{"compound": "S phase (Al₂CuMg)", "system": "(001) surface plane, 3.5 Å film", "method": "PBEsol", "specific surface energy [J m⁻²]": 1.61}
{"compound": "dilithium metasilicate (110) surface", "space_group": "Cmc2₁, orthorhombic", "system": "13.7 Å film", "method": "r2SCAN+D4", "remark": "doubtful: it includes the strain energy of another functional's geometry", "specific surface energy [J m⁻²]": 1.82}
{"compound": "Ti₂CS MAX phase (112̄0) surface", "system": "7.9 Å film", "method": "LDA", "remark": "doubtful: it includes the strain energy of another functional's geometry", "specific surface energy [J m⁻²]": 2.78}
{"compound": "GaInSc₂N₄ (110) surface", "space_group": "P4/mmm, tetragonal", "system": "6.7 Å film", "method": "MACE-MPA-0 (machine-learned potential)", "specific surface energy [J m⁻²]": 0.95}
{"compound": "2H-metallic silver (0001) surface", "system": "9.6 Å film", "method": "SCC-DFTB (tight binding)", "specific surface energy [J m⁻²]": 1.07, "experiment": "Ag (Fm-3m): mean surface energy 1.13 J/m² (solid-vapor)"}
{"compound": "titanium monosilicide (100) surface", "space_group": "Cmmm, orthorhombic", "system": "3.6 Å film", "method": "PBE", "remark": "doubtful: it includes the strain energy of another functional's geometry", "specific surface energy [J m⁻²]": 1.47}
{"compound": "LiScTe4", "space_group": "P21/c", "system": "(001) surface, 13.9 Å film", "method": "PET-OMAD-S (machine-learned potential)", "specific surface energy [J m⁻²]": 0.30}
{"compound": "tetragonal BaO2", "space_group": "I4/mmm", "system": "(001) surface, 10.4 Å film", "method": "PET-MAD-S 1.6 (machine-learned potential)", "specific surface energy [J m⁻²]": 0.35}
{"compound": "MoW (010) surface", "space_group": "Cmmm, orthorhombic", "system": "11.1 Å film", "method": "RPBE", "remark": "doubtful: it includes the strain energy of another functional's geometry", "specific surface energy [J m⁻²]": 2.85}
{"compound": "MgK₂Cl₄ (100) surface", "space_group": "I4/mmm, tetragonal", "system": "4.9 Å film", "method": "SevenNet-0 (machine-learned potential)", "specific surface energy [J m⁻²]": 0.13}
{"compound": "AlYLiSi₂ (100) surface", "space_group": "Imm2, orthorhombic", "system": "4.0 Å film", "method": "PBE", "specific surface energy [J m⁻²]": 0.97}
{"compound": "AgCuAl", "space_group": "P3m1", "system": "(11-20) surface, 4.2 Å film", "method": "PBEsol", "specific surface energy [J m⁻²]": 1.35}
{"compound": "TiCuGe (100) surface", "space_group": "Cmcm, orthorhombic", "system": "3.8 Å film", "method": "PET-MAD-S 1.6 (machine-learned potential)", "specific surface energy [J m⁻²]": 1.77}
{"compound": "Cd₅Se₂Te₃ (010) surface", "space_group": "Cm, monoclinic", "system": "9.1 Å film", "method": "PBE", "specific surface energy [J m⁻²]": 0.21}
{"compound": "ZnHg₃Se₂Te₂ (010) surface", "space_group": "Cm, monoclinic", "system": "4.4 Å film", "method": "r2SCAN+rVV10", "remark": "doubtful: it includes the strain energy of another functional's geometry", "specific surface energy [J m⁻²]": 0.25}
{"compound": "YSc4N5", "space_group": "Immm", "system": "(010) surface, 9.2 Å film", "method": "BLYP", "remark": "doubtful: it includes the strain energy of another functional's geometry", "specific surface energy [J m⁻²]": 0.93}
{"compound": "TiSiC2", "space_group": "P63mc", "system": "(11-20) surface, 8.0 Å film", "method": "optB88-vdW", "remark": "doubtful: it includes the strain energy of another functional's geometry", "specific surface energy [J m⁻²]": 2.03}
{"compound": "α-lithium aluminium oxide (112̄0) surface", "system": "5.7 Å film", "method": "PBE", "specific surface energy [J m⁻²]": 1.85}
{"compound": "HfO2", "space_group": "P42/nmc", "system": "(100) surface, 5.3 Å film", "method": "PBEsol", "specific surface energy [J m⁻²]": 1.91}
{"compound": "NbTaN (112̄0) surface", "space_group": "P3m1, trigonal", "system": "6.2 Å film", "method": "PET-MAD-S 1.6 (machine-learned potential)", "specific surface energy [J m⁻²]": 2.85}
{"compound": "cotunnite-type calcium dihydride (010) surface", "space_group": "Pnma, orthorhombic", "system": "8.8 Å film", "method": "PBEsol", "specific surface energy [J m⁻²]": 0.76}
{"compound": "wurtzite AlAs", "space_group": "P63mc", "system": "(11-20) surface, 8.0 Å film", "method": "PBE+D3(BJ)-ATM", "specific surface energy [J m⁻²]": 0.85}
{"compound": "Al2GaP2As", "space_group": "P3m1", "system": "(11-20) surface, 7.8 Å film", "method": "MACE-MPA-0+D3(BJ) (machine-learned potential)", "specific surface energy [J m⁻²]": 0.96}
{"compound": "SnGeO4", "space_group": "P-421m", "system": "(100) surface, 4.7 Å film", "method": "SevenNet-l3i5+D3(BJ) (machine-learned potential)", "specific surface energy [J m⁻²]": 0.97}